Computed values

Calculations on the GaRu₂V₂ (110) surface (Cmcm, #63) (t_film = 8.9 Å) with hybrid DFT (HSE06) (remark: doubtful: it includes the strain energy of another functional's geometry) yield a γ_surf of 2.98 J/m².
Calculations on the (101) surface of Pt2Ag3 (I4/mmm) (11.0 Å film) with EAM (force field) yield a γ_surf of 1.66 J/m².
Calculations on the (0001) surface of hexagonal YH3O3 (P63/m) (7.0 Å film) with PET-OMAD-S+D3(BJ) (machine-learned potential) yield a γ_surf of 0.91 J/m².
Calculations on the Sn₂Al₃RuSc₃ (101̄0) surface (P6̄2m, #189) (t_film = 18.0 Å) with HISS (remark: doubtful: it includes the strain energy of another functional's geometry) yield a γ_surf of 1.22 J/m².
With DFT (r2SCAN), we obtain for the Ru₅Mo₂ (101̄1) surface (R3̄m, #166) (t_film = 9.3 Å) a γ_surf of 2.76 J/m².
Calculations on the InCuMg₂S₄ (100) surface (I4̄2m, #121) (t_film = 8.4 Å) with PBEsol+D3(BJ) (remark: doubtful: it includes the strain energy of another functional's geometry) yield a γ_surf of 1.44 J/m².
With hybrid DFT (HSE06), we obtain for the Ag₂NaCl₃ (100) surface (I4/mmm, #139) (t_film = 9.7 Å) a γ_surf of 0.29 J/m².
Calculations on the ordered Ga₀.₅Al₀.₅Bi (110) surface (I4̄2d, #122) (t_film = 4.5 Å) with DFT-PBEsol yield a γ_surf of 0.38 J/m².
Calculations on the Ag₃Pt (100) surface (I4/mmm, #139) (t_film = 6.1 Å) with DFT-PBEsol yield a γ_surf of 1.39 J/m².
With DFT (r2SCAN), we obtain for the ZnRu₄Ti₅ (110) surface (P4/mmm, #123) (t_film = 8.6 Å) a γ_surf of 2.54 J/m².
Calculations on the Al₄RhIr (010) surface (C2/m, #12) (t_film = 7.1 Å) with vdW-DF3-opt2 (remark: doubtful: it includes the strain energy of another functional's geometry) yield a γ_surf of 2.30 J/m².
Calculations on the AlCu₂Ca (101̄0) surface (P6₃/mmc, #194) (t_film = 3.6 Å) with DFT (r2SCAN) yield a γ_surf of 1.48 J/m².
Calculations on the Nb₂TaC₃ (100) surface (P4/nmm, #129) (t_film = 6.3 Å) with r2SCAN+SOC yield a γ_surf of 3.30 J/m².
With PET-OMat-S (machine-learned potential), we obtain for the (10-11) surface of TaCo6Ge6 (P6/mmm) (11.2 Å film) a γ_surf of 1.40 J/m².
Calculations on the GaOsNbMg (110) surface (F4̄3m, #216) (t_film = 19.9 Å) with MS1 (remark: doubtful: it includes the strain energy of another functional's geometry) yield a γ_surf of 2.06 J/m².
Calculations on the HfPo (112̄0) surface (P6₃/mmc, #194) (t_film = 9.3 Å) with DFT (r2SCAN) yield a γ_surf of 0.63 J/m².
Calculations on the (001) surface of ZrNiSi (P4/nmm) (19.0 Å film) with hybrid DFT (HSE06) (remark: doubtful: it includes the strain energy of another functional's geometry) yield a γ_surf of 1.73 J/m².
With DFT (r2SCAN), we obtain for the IrCuS₂ (100) surface (P2/m, #10) (t_film = 17.7 Å) a γ_surf of 0.95 J/m².
Calculations on the (11-20) surface of TaRuGe (P-6m2) (10.6 Å film) with PET-OMAD-S (machine-learned potential) yield a γ_surf of 2.33 J/m².
Calculations on the TiInF₅ (010) surface (Imm2, #44) (t_film = 8.9 Å) with DFT-PBEsol yield a γ_surf of 0.05 J/m².
With hybrid DFT (HSE06), we obtain for the Ca₂C₂At (010) surface (C2/c, #15) (t_film = 8.5 Å) (remark: doubtful: it includes the strain energy of another functional's geometry) a γ_surf of 0.57 J/m².
Calculations on the Sn₂Cu (111) surface (Fm3̄m, #225) (t_film = 7.4 Å) with HSEsol (remark: doubtful: it includes the strain energy of another functional's geometry) yield a γ_surf of 0.54 J/m².
Calculations on the ZrY₂P₃ (100) surface (I4/mmm, #139) (t_film = 5.8 Å) with PET-OMat-S (machine-learned potential) yield a γ_surf of 1.49 J/m².
Calculations on the CoZrGe (010) surface (Pnma, #62) (t_film = 3.9 Å) with optPBE-vdW (remark: doubtful: it includes the strain energy of another functional's geometry) yield a γ_surf of 1.99 J/m².